DFT results

Q: What does rev-vdW-DF2 give for the reaction Ni(dmap)2* → Ni(CH3N(CH3)CH2C(CH3)O)(dmap)* + H* on Al/Ni-terminated NiAl(110) precovered with 11.0 H per nm² (1.64 nm² cell, dmap: 1-dimethylamino-2-propoxide) (remark: the saddle has no imaginary mode on a rigid slab)?
A: The C-H bond length in the transition state (breaking bond) is 2.23 angstrom, the net QTAIM charge on the adsorbate in the transition state is -1.20 e and the zero-point energy correction to the forward activation energy is -0.14 eV.

Task: estimate the rev-vdW-DF2 result for CH₂CH₂CO(ads) → CHCH₂CO(ads) + H(ads) on the Ir(100) surface.
Answer: C-H bond length in the transition state (breaking bond) 1.52 angstrom, TS imaginary mode frequency with a frozen slab (absolute value) 716 1/cm, net QTAIM charge on the adsorbate in the transition state -0.26 e and zero-point energy correction to the forward activation energy -0.16 eV

Q: What does rev-vdW-DF2 give for the reaction (CH3)2NNH2* → CH3N(CH2)NH2* + H* on Ru(0001) precovered with 9.8 O per nm² (1.02 nm² cell)?
A: The C-H bond length in the transition state (breaking bond) is 1.92 angstrom, the TS imaginary mode frequency with a frozen slab (absolute value) is 226 1/cm, the net QTAIM charge on the adsorbate in the transition state is 0.58 e and the zero-point energy correction to the forward activation energy is -0.19 eV.

Task: estimate the rev-vdW-DF2 result for hydrogen loss from adsorbed CH₃C(CH₂)NCH (CH₃C(CH₂)NCH* → CH₂C(CH₂)NCH* + H*) on the Ni/Si-terminated NiSi(010) slab with bulk axes b < a < c.
Answer: C-H bond length in the transition state (breaking bond) 1.74 angstrom, TS imaginary mode frequency with a frozen slab (absolute value) 757 1/cm, net QTAIM charge on the adsorbate in the transition state -2.05 e and zero-point energy correction to the forward activation energy -0.18 eV

Q: What does rev-vdW-DF2 give for the elementary step CH₃CHCH₂* → CH₂CHCH₂* + H* on the Si-precovered (15.8 per nm²) Si-terminated PtSi(011) surface, axes b < a < c (1.58 nm² cell) (remark: the barrier may be too high, as the path starts above the reactants' lowest state; the surface itself rearranges; the search may have missed a lower arrangement of the layer)?
A: The C-H bond length in the transition state (breaking bond) is 1.35 angstrom, the TS imaginary mode frequency with a frozen slab (absolute value) is 785 1/cm, the net QTAIM charge on the adsorbate in the transition state is -0.58 e and the zero-point energy correction to the forward activation energy is -0.19 eV.

Q: What does rev-vdW-DF2 give for the cleavage of CH₃C(CH₂)N* into CH₃C(CH)N* and H* on the Al/Cu-terminated (101) surface of θ-phase CuAl₂ (remark: the surface itself rearranges)?
A: The C-H bond length in the transition state (breaking bond) is 1.51 angstrom, the TS imaginary mode frequency with a frozen slab (absolute value) is 1094 1/cm, the net QTAIM charge on the adsorbate in the transition state is -2.55 e and the zero-point energy correction to the forward activation energy is -0.16 eV.

Q: What does rev-vdW-DF2 give for CH₃CH₂C* → CH₃CHC* + H* on Si/Ti-terminated Ti₅Si₃(0001) (remark: the program warned about an electronic state; the barrier may be too low, as DFT didn't follow the whole path)?
A: The C-H bond length in the transition state (breaking bond) is 1.83 angstrom, the TS imaginary mode frequency with a frozen slab (absolute value) is 453 1/cm, the net QTAIM charge on the adsorbate in the transition state is -1.44 e and the zero-point energy correction to the forward activation energy is -0.16 eV.

Q: What does rev-vdW-DF2 give for the reaction N(CH3)3* → CH3N(CH2)CH3* + H* on Al/Cu-terminated η2-CuAl(001) (axes b < c < a)?
A: The C-H bond length in the transition state (breaking bond) is 1.58 angstrom, the TS imaginary mode frequency with a frozen slab (absolute value) is 1292 1/cm, the net QTAIM charge on the adsorbate in the transition state is -0.66 e and the zero-point energy correction to the forward activation energy is -0.20 eV.